r2SCAN meta-GGA gives LN-type zinc metatitanate a density of 5.22 g/cm³, an energy above competing phases of 35 meV/atom and a cohesive energy of 5.56 eV/atom. Experiment gives ZnTiO3 (R-3) a density of 5.16 g/cm³. DFT (PBE) gives Cs2PbSe2 (C2/c) a density of 4.65 g/cm³, an energy above competing phases of -34 meV/atom and a cohesive energy of 2.83 eV/atom. DFT (PBEsol) predicts that Cu4NiCa (P-6m2) has a density of 6.92 g/cm³ and a states at Fermi level of 0.35 per eV per atom. r2SCAN meta-GGA gives CoMnAs2 (P-3m1) a calculated band gap of 0.00 eV. DFT (PBE) gives Bi2PtBa2 (Imm2) a formation energy of -0.78 eV/atom. r²SCAN+rVV10 predicts that KGa2I3Br4 (P1) has a volume of 36.4 Å³/atom. r2SCAN meta-GGA gives InHgNb6 (Pm-3) a magnetic moment of 0.00 μB/atom. r2SCAN meta-GGA gives GaSiS (R-3m) an electronic permittivity by r2SCAN of 7.36. phonons alone in PBEsol, at 300 K gives Hf3N (R-3c) a mean free path of electrons at 300 K of 2.8 nm. r2SCAN meta-GGA gives AlAg2Ho (Fm-3m) a density of 8.76 g/cm³, an energy above competing phases of 13 meV/atom and a states at Fermi level of 0.32 per eV per atom. HSE06 hybrid DFT predicts that 2H-NbLiS2 has a magnetic moment of 0.00 μB/atom. r²SCAN+rVV10 predicts that Cs2PdCl6 (cesium hexachloropalladate(IV)) (I4/mmm) has a volume of 28.1 Å³/atom. r2SCAN meta-GGA predicts that ScPbO2F (P4/mmm) has a magnetic moment of 0.00 μB/atom. phonons alone in r²SCAN, at 300 K predicts that PtCaH3 (Pm-3m) has a mean free path of electrons at 300 K in r2SCAN of 28.3 nm. r²SCAN+rVV10 gives LaBr (lanthanum monobromide) (R-3m) a magnetic moment of 0.00 μB/atom. r2SCAN meta-GGA gives Mn4ThAs4 (P2/m) a density of 5.87 g/cm³ and a cohesive energy of 4.02 eV/atom. HSE06 hybrid DFT predicts that ScKSe2 (R-3m) has a calculated band gap of 2.32 eV. DFT (PBEsol) predicts that Be2KBr3Cl2 (C2) has a static dielectric constant of 8.4. r²SCAN+rVV10 predicts that GaO (Imm2) has a calculated Kane energy of the transition across the least direct gap of 3.71 eV. r2SCAN meta-GGA predicts that DyGaO3 (dysprosium orthogallate) (P63cm) has a volume of 12.3 Å³/atom. r2SCAN meta-GGA predicts that ZnRh2Co (Fm-3m) has a volume of 13.2 Å³/atom. r²SCAN+rVV10 gives Na2PoTe (Cmcm) a lowest optical vibration at Γ of -30 cm⁻¹ and a highest vibration at Γ, with the longitudinal shift of 219 cm⁻¹. r2SCAN meta-GGA gives CuLa7 (P-6m2) a volume of 35.9 Å³/atom. r2SCAN meta-GGA predicts that TlCaLi2 (Fm-3m) has a magnetic moment of 0.00 μB/atom.